{"compound": "selenium dopant replacing silicon at film site 3, next to 4 Ti and 1 Si atoms, in sample 10 of an amorphous Ti0.50Si0.50 contact to silicon", "method": "r2SCAN (VASP, relaxed)", "ΔE_seg (bulk reference) [eV]": -2.27, "change in n-type Schottky barrier height [eV]": 0.121, "added volume ΔV from the dopant [Å3]": 3.00}
{"compound": "Ru (10-11) GB with a vacancy at the compressed site", "method": "PET-MAD (a learned potential)", "segregation energy normalised per defect [eV]": -1.06, "excess volume [Å]": 0.396}
{"compound": "S hopping along Si²⁺-O-Si⁴⁺ at a Si(001)/SiO2 interface, model A (across 29: Si-O-Si 171°)", "method": "PET-MAD (a learned potential)", "energy after the jump minus energy before [eV]": 0.364, "migration energy barrier [eV]": 0.766}
{"compound": "H3Si–NHSiH3 bond insertion by AlH", "method": "MP2 (Psi4, basis: jun-cc-pV(Q+d)Z)", "binding energy of the pre-reaction complex [kJ/mol]": 45.37, "ΔE‡_ins [kJ/mol]": 31.70, "ΔE_r [kJ/mol]": -176.11}
{"compound": "Si¹⁺–Si¹⁺–O hopping pathway for Pb in Si(110)/SiO2 interface model D (entry 51, d_Si–Si = 2.46 Å, θ_Si–O–Si = 149°)", "method": "r2SCAN (CP2K, on a learned potential's structure)", "energy after the jump minus energy before [eV]": -0.524, "migration energy barrier [eV]": 0}
{"compound": "P hopping along Si³⁺-O-Si⁴⁺ at a Si(110)/SiO2 interface, model C (across 1: Si-O-Si 123°)", "method": "PET-MAD (a learned potential)", "formation energy with the atom's chemical potential taken in crystalline Si [eV]": 3.38, "energy after the jump minus energy before [eV]": 0.121}
{"compound": "Σ9(221) GB in Mo with S_i in void 1 and S_Mo at the tight site", "method": "LDA (SIESTA, on a learned potential's structure, single-ζ)", "area-specific resistance (ASR) [fΩ m²]": 1.164}
{"compound": "(310) symmetrical tilt boundary (Σ = 5) in copper", "method": "PET-MAD (a learned potential, grain ang: 22, relaxed ang: 14)", "excess volume [Å]": 0.290}
{"compound": "Ga substituting for Si in plane 4 (site 1, 4 Si neighbors) at the a-Zr0.50Si0.50/Si interface, sample 1", "method": "HSE06 with spin–orbit coupling", "ΔE_seg (bulk reference) [eV]": -0.302, "change in n-type Schottky barrier height [eV]": 0.776}
{"compound": "Ge hopping along Si⁴⁺-O-Si⁴⁺ in amorphous SiO2 with an oxygen vacancy (across 46: Si-O-Si 166°) at +4.0% strain", "method": "PET-MAD (a learned potential)", "formation energy with the atom's chemical potential taken in crystalline Si [eV]": 1.64, "energy after the jump minus energy before [eV]": 0.335}
{"compound": "In substituting for Si in plane 2 (site 1, 4 Si neighbors) at the a-Ti0.50Si0.50/Si interface, sample 4", "method": "r2SCAN (VASP, relaxed, spin orbit: False)", "ΔE_seg (bulk reference) [eV]": -0.816, "change in n-type Schottky barrier height [eV]": 0.281, "added volume ΔV from the dopant [Å3]": 3.93}
{"compound": "a Σ3(112) grain boundary in Mo with O in hole 2 and O for its tight atom, in a 2-fold cell", "method": "r2SCAN meta-GGA", "segregation energy normalised per defect [eV]": -1.65, "grain boundary energy (GBE) [J/m^2]": -1.49, "excess volume [Å]": 0.698, "area-specific resistance (ASR) [fΩ m²]": 0.8406}